crystal & theory & remark & static dielectric constant \\
\hline
amorphous Si43C40O9H8 (ρ = 2.671 g/cm³) & DFT (r2SCAN) & a learned potential made the glass & 9.85 \\
amorphous (Ta2O5)0.379(TeO2)0.621 & DFT (r2SCAN) & a learned potential made the glass & 19.5 \\
amorphous Zn60Ga26Al14 oxide & DFT (r2SCAN) & a learned potential made the glass & 11.2 \\
amorphous Si7Sb32Te61 & DFT (r2SCAN) & a learned potential made the glass & 34.4 \\
amorphous Si20C28N15H37 (at.%, ρ = 2.577 g/cm³) & DFT (r2SCAN) & a learned potential made the glass & 6.97 \\
amorphous Ge10Si20Te40S30 (at.%) & DFT (r2SCAN) & a learned potential made the glass & 11.3 \\
amorphous Sb9Se75S16 & DFT (r2SCAN) & a learned potential made the glass & 9.30 \\
amorphous Si0.78B0.22O0.756N0.756 & DFT (r2SCAN) & a learned potential made the glass & 5.79 \\
amorphous B38Na34Si28 oxide & DFT (r2SCAN) & a learned potential made the glass & 5.38 \\
amorphous (HfO2)0.753(Lu2O3)0.176(TiO2)0.071 & DFT (r2SCAN) & a learned potential made the glass & 18.4 \\
amorphous Si0.53Al0.19Y0.18Zr0.1O1.365N0.3 & DFT (r2SCAN) & a learned potential made the glass & 8.93 \\
amorphous SiO0.167N1.222 & DFT (r2SCAN) & a learned potential made the glass & 7.75 \\
amorphous Ge31Si19Te36S14 & DFT (r2SCAN) & a learned potential made the glass & 17.5 \\
amorphous Si0.7Mg0.3O0.696N0.669 & DFT (r2SCAN) & a learned potential made the glass & 8.78 \\
amorphous Si0.54La0.4B0.06O0.979N0.527 & DFT (r2SCAN) & a learned potential made the glass & 15.9 \\
Hf$_{17.5}$Si$_{8}$Lu$_{5.6}$Al$_{3.8}$O$_{65.1}$ glass & DFT (r2SCAN) & a learned potential made the glass & 12.3 \\
amorphous (Ta2O5)0.333(PbO)0.333(TiO2)0.333 & DFT (r2SCAN) & a learned potential made the glass & 20.9 \\
amorphous (La2O3)0.333(HfO2)0.507(PbO)0.16 & DFT (r2SCAN) & a learned potential made the glass & 25.5 \\
amorphous (SnO2)0.751(WO3)0.19(In2O3)0.058 & DFT (r2SCAN) & a learned potential made the glass & 14.2 \\
amorphous As40Sb25Se35 & DFT (r2SCAN) & a learned potential made the glass & 18.7 \\
a-Si$_{18.8}$Al$_{6.7}$Y$_{6.4}$Zr$_{3.6}$O$_{64.5}$ & DFT (r2SCAN) & a learned potential made the glass & 8.46 \\
amorphous Si50Ba25Zr25 oxide & DFT (r2SCAN) & a learned potential made the glass & 10.2 \\
amorphous Si50La35Ti15 oxide & DFT (r2SCAN) & a learned potential made the glass & 12.3 \\
amorphous Al32B31Si25Zr12 oxide & DFT (r2SCAN) & a learned potential made the glass & 5.63 \\
amorphous In11Ge25Si20Se44 & DFT (r2SCAN) & a learned potential made the glass & 17.9 \\
amorphous Ge21Te29S25Se25 & DFT (r2SCAN) & a learned potential made the glass & 11.2 \\
amorphous (SiO2)0.682(B2O3)0.176(BaO)0.141 & DFT (r2SCAN) & a learned potential made the glass & 5.56 \\
amorphous Ge30P10Se60 (at.%) & DFT (r2SCAN) & a learned potential made the glass & 9.14 \\
amorphous La60Zr40 oxynitride with 5% N & DFT (r2SCAN) & a learned potential made the glass & 23.4 \\
amorphous (Ta2O5)0.491(Nb2O5)0.263(GeO2)0.246 & DFT (r2SCAN) & a learned potential made the glass & 19.2 \\
amorphous (TiO2)0.5(TeO2)0.5 & DFT (r2SCAN) & a learned potential made the glass & 22.4 \\
amorphous Ge20Sb26Se5S49 & DFT (r2SCAN) & a learned potential made the glass & 18.4 \\